First-principles data

Compound & Method & Co-C distance in the transition state (breaking bond) [Å] & Magnitude of the transition state's imaginary frequency (rigid slab) [cm-1] & Net Bader charge on the adsorbate in the transition state [e] & Zero-point correction to the forward barrier [eV] \\
\hline
the reaction Co(CH3CH(CH3)NCHCNCH(CH3)CH3)* → Co* + CH3CH(CH3)NCHCNCH(CH3)CH3* on Co/Si-terminated CoSi(100) & rev-vdW-DF2 & 3.60 & 36 & -1.38 & -0.01 \\